First-principles data

1. CeTi2Si [Cmcm]: DFT (r2SCAN) largest local moment 1.10 Bohr magnetons, μ0M 0.00 T, spin polarization ratio at the Fermi energy (absolute value) 0.0 %, ferromagnetic stabilization energy relative to the lowest competing magnetic order -5 meV per magnetic atom
2. PrPdSn [No. 189]: DFT (r2SCAN) elongation ratio of the Wulff shape 1, Wulff shape flatness 1.05, average surface energy of the equilibrium crystal shape 1.07 J/m², formation energy E_f of 5 nm NPs -0.753 eV/atom, Wulff shape sphericity Ψ 0.95